DFT results

With r2SCAN, we obtain for monoclinic PtLa3Ge3 (C2/m) a calculated band-gap energy of 0.0 eV.